* TiZr2Sc3N6 (C2/m, No. 12): r2SCAN meta-GGA incompressibility 239 GPa
* BeSe (P-3m1, No. 164): r2SCAN+rVV10 incompressibility 36 GPa [measured: BeSe (F-43m): bulk modulus = 92.2 GPa]
* Li2CsTeCl (I4mm, No. 107): HSE06 hybrid DFT theoretical Eg 3.47 eV
* Zn5IrLa2 (Cmcm, No. 63): r2SCAN meta-GGA plasma frequency ωp 3.09 eV, Fermi velocity vF (rms) 3.45 ×10⁵ m/s, ρ0λ product 19.7 ×10⁻¹⁶ Ω m², minimum plasma frequency 2.38 eV, largest principal value of ωp 3.58 eV, electrical resistivity times electron mean free path (ρ·λ) for transport along the best axis 15.8 ×10⁻¹⁶ Ω m²
* PaGa2KBr8 (P2/m, No. 10): r2SCAN+rVV10 density of states effective mass for electrons 28 m₀, conduction band effective density of states Nc at 300 K 3.7e+21 cm^-3, ΔE to next CB 0.20 eV, hole effective mass 2.5 m₀, effective hole mass in the layer plane 2.6 m₀, valence band DOS mass 2.2 m₀
* C7H7NO3 (P-1, No. 2): r2SCAN+rVV10 incompressibility 18 GPa
* CuTiP2O8 (P21/m, No. 11): r2SCAN meta-GGA total magnetic moment per atom 0.00 μ_B/atom
* PtZrSi3 (P2/m, No. 10): r2SCAN meta-GGA reflectance at 450 nm 50 %, reflectance at 550 nm 52 %, reflectance at 633 nm 52 %, reflectance at 650 nm 52 %
* AgCu(SO4)2 (R-3): r2SCAN meta-GGA magnetic moment at the Ag site 0.06 Bohr magnetons, magnetic moment at the Cu site 1.02 Bohr magnetons
* Pt6PdCa2SrB2 (R-3m, No. 166): r2SCAN meta-GGA Sr 4d partial density of states at the Fermi level per eV per Sr atom 0.11, Ca 3d partial density of states at the Fermi level per eV per Ca atom 0.17, Pd 4d partial density of states at the Fermi level per eV per Pd atom 0.12, Pt 5d partial density of states at the Fermi level per eV per Pt atom 0.12, B 2p partial density of states at the Fermi level per eV per B atom 0.19
* FeAlO5P (P21/c, No. 14): r2SCAN+U shifted to the HSE06 gap refractive index n (λ → ∞) 1.61, ε∞ 2.60, refractive index at 589 nm 1.63, static electronic birefringence 0.024, refractive-index anisotropy at 589 nm 0.026, Abbe value 59
* PuRbS4 (P4/nbm, No. 125): r2SCAN meta-GGA energy above the ground-state hull 54 meV atom⁻¹, cohesive energy 3.96 eV per atom, mass density 5.03 g/cm3, spin-orbit-corrected formation energy per atom -1.313 eV per atom
* Cu3InTe4 (P-4m2): r2SCAN+rVV10 average interband ε₂ between 800 and 2500 nm 15
* Pd3ZrHf (C2/m, No. 12): r2SCAN meta-GGA NN Hf–Pd separation 2.70 Å, NN Zr–Pd separation 2.75 Å
* In8As (I4/mmm, No. 139): r2SCAN meta-GGA NN In–As separation 2.99 Å, shortest In–In distance 3.05 Å
* SnLa4SbSe2 (P2/m, No. 10): r2SCAN+rVV10 N(EF) with SOC 0.31 per eV per atom